Computed values

trigonal Zn2Cd6S7Se (space group No. 156) by SevenNet-0 (machine-learned potential) → cell volume per atom 25.1 A^3/atom
hexagonal NiCo5Ge3 (space group No. 193) by MS-B86bl (remark: doubtful: the run may have ended in a false, metastable or unconverged electronic or spin state) → DOS within ~0.4 eV of EF 0.756 states/eV per atom, spin polarization near the Fermi level -3.06 %, largest on-site spin moment 1.198 μ_B